DFT-r2SCAN run on Y2CuAuO4 (P-6m2) finished: elastic constant C11 = 186 GPa, elastic constant C12 = 68.2 GPa, elastic constant C13 = 95.7 GPa, elastic constant C33 = 288 GPa, elastic constant C44 = 9.8 GPa
r2SCAN and HSE06 run on barium silver zinc fluoride BaAgZnF6 (C2) finished: elastic constant C46 = -7.1 GPa
DFT-r2SCAN run on calcium hafnium oxide CaHfO3 (P4mm) finished: elastic constant C11 = 285 GPa, elastic constant C12 = 64.4 GPa, elastic constant C13 = 103 GPa, elastic constant C33 = 181 GPa, elastic constant C44 = 3.1 GPa, elastic constant C66 = 81.5 GPa
DFT-r2SCAN run on ferroelectric NaNO2 finished: elastic constant C44 = 15.0 GPa, elastic constant C55 = 5.1 GPa, elastic constant C66 = 9.9 GPa
r2SCAN+rVV10 and r2SCAN run on BSeF (R3m) finished: elastic constant C11 = 172 GPa, elastic constant C12 = 25.2 GPa, elastic constant C13 = 3.8 GPa, elastic constant C33 = 28.9 GPa, elastic constant C44 = 7.0 GPa, elastic constant C14 = -2.9 GPa
r2SCAN+U and PBEsol+U run on bismuth iron oxide Bi3FeO7 (P21) finished: elastic constant C44 = 65.7 GPa, elastic constant C55 = 56.8 GPa, elastic constant C66 = 53.2 GPa, elastic constant C15 = 9.0 GPa, elastic constant C25 = -3.9 GPa, elastic constant C35 = 5.3 GPa
r2SCAN+rVV10 and PBEsol+U run on zinc manganese telluride Zn4MnTe5 (I-4) finished: elastic constant C16 = 7.2 GPa
r2SCAN and HSE06 run on MgPt3(SO4)6 (R3) finished: elastic constant C15 = 1.6 GPa
DFT-r2SCAN run on lutetium tungsten oxide Lu2WO6 (P212121) finished: elastic constant C11 = 269 GPa, elastic constant C12 = 114 GPa, elastic constant C13 = 113 GPa, elastic constant C22 = 262 GPa, elastic constant C23 = 103 GPa, elastic constant C33 = 243 GPa
DFT-r2SCAN run on TaMnCoAl intermetallic (F-43m) finished: elastic constant C11 = 419 GPa, elastic constant C12 = 134 GPa, elastic constant C44 = 148 GPa
DFT-r2SCAN run on yttrium molybdenum oxide Y2Mo3O12 (Pba2) finished: elastic constant C11 = 75.0 GPa, elastic constant C12 = 15.8 GPa, elastic constant C13 = 31.3 GPa, elastic constant C22 = 86.7 GPa, elastic constant C23 = 33.4 GPa, elastic constant C33 = 114 GPa
DFT-r2SCAN run on Sb2O(SO4)2 (P41212) finished: elastic constant C11 = 65.1 GPa, elastic constant C12 = 13.6 GPa, elastic constant C13 = 5.3 GPa, elastic constant C33 = 22.6 GPa, elastic constant C44 = 15.5 GPa, elastic constant C66 = 14.6 GPa
DFT-r2SCAN run on BiRhSe (P213) finished: elastic constant C11 = 216 GPa, elastic constant C12 = 59.8 GPa, elastic constant C44 = 53.9 GPa
DFT-r2SCAN run on ordered CuAlSe1.5S0.5 (C2) finished: elastic constant C44 = 43.9 GPa, elastic constant C55 = 29.2 GPa, elastic constant C66 = 46.3 GPa, elastic constant C15 = -11.1 GPa, elastic constant C25 = 1.5 GPa, elastic constant C35 = 12.3 GPa
r2SCAN+rVV10 and r2SCAN run on SiTe2 (I-42d) finished: elastic constant C11 = 40.0 GPa, elastic constant C12 = -0.6 GPa, elastic constant C13 = 20.6 GPa, elastic constant C33 = 30.6 GPa, elastic constant C44 = 24.0 GPa, elastic constant C66 = 8.5 GPa
DFT-r2SCAN run on magnesium tin nitride MgSnN2 (Pna21) finished: elastic constant C11 = 235 GPa, elastic constant C12 = 100 GPa, elastic constant C13 = 80.2 GPa, elastic constant C22 = 221 GPa, elastic constant C23 = 81.2 GPa, elastic constant C33 = 220 GPa
DFT-r2SCAN run on Cu2HgSiTe2S2 (C2) finished: elastic constant C11 = 100 GPa, elastic constant C12 = 52.9 GPa, elastic constant C13 = 40.7 GPa, elastic constant C22 = 87.7 GPa, elastic constant C23 = 52.8 GPa, elastic constant C33 = 92.4 GPa
DFT-r2SCAN run on SrGeO3 (P212121) finished: elastic constant C44 = 24.0 GPa, elastic constant C55 = 31.7 GPa, elastic constant C66 = 44.1 GPa
r2SCAN+rVV10 and r2SCAN run on Mg3Si4O10(O2) (Cc) finished: elastic constant C46 = -4.1 GPa
r2SCAN+rVV10 and r2SCAN run on CH3LaO7S (P43) finished: elastic constant C16 = 1.6 GPa
DFT-r2SCAN run on BiNb3(PO4)6 (R3) finished: elastic constant C11 = 104 GPa, elastic constant C12 = 30.5 GPa, elastic constant C13 = 41.5 GPa, elastic constant C33 = 70.5 GPa, elastic constant C44 = 44.9 GPa, elastic constant C14 = -14.9 GPa
DFT-r2SCAN run on Li(H2SeO3)(HSeO3) (Pc) finished: elastic constant C11 = 64.1 GPa, elastic constant C12 = 12.1 GPa, elastic constant C13 = 12.0 GPa, elastic constant C22 = 44.7 GPa, elastic constant C23 = 23.5 GPa, elastic constant C33 = 65.9 GPa
DFT-r2SCAN run on BiInO3 (Pna21) finished: elastic constant C44 = 54.4 GPa, elastic constant C55 = 62.8 GPa, elastic constant C66 = 54.2 GPa
DFT-r2SCAN run on Ta2RuPtSn2 (I-42d) finished: elastic constant C11 = 274 GPa, elastic constant C12 = 138 GPa, elastic constant C13 = 138 GPa, elastic constant C33 = 275 GPa, elastic constant C44 = 81.6 GPa, elastic constant C66 = 80.4 GPa